Calculated properties

Hf substituting for W in amorphous W$_{64}$B$_{20}$N$_{16}$, mean across local environments, one per site / r2SCAN (remark: not checked against measurements; a learned potential made the glass; some hops end in hardly any well; some hops differ from the host atom's; only 2 sites gave a value; sites were chosen for an easy hop of the host's atom) / difference in vacancy-mediated diffusion activation energy from W self-diffusion, taken as barrier difference less vacancy binding energy -0.84 eV
Zr substituting for W in amorphous Ni$_{55}$W$_{45}$, mean across local environments, one per site / r2SCAN (remark: this method missed its lab check; a learned potential made the glass; some hops end in hardly any well; only 1 site gave a value; sites were chosen for an easy hop of the host's atom) / difference in vacancy-mediated diffusion activation energy from W self-diffusion, taken as barrier difference less vacancy binding energy -1.02 eV
Ag substituting for W in amorphous Ni$_{55}$W$_{45}$, mean across local environments, one per site / r2SCAN (remark: this method missed its lab check; a learned potential made the glass; only 1 site gave a value; sites were chosen for an easy hop of the host's atom) / difference in vacancy-mediated diffusion activation energy from W self-diffusion, taken as barrier difference less vacancy binding energy -1.01 eV